Simulation summary

formula; space group; theory; λ
tetragonal Al3B4Be4; I4/mmm; linear response in PBEsol; 0.42
hexagonal Al2B10LiMg2; P6/mmm; linear response in r²SCAN; 0.43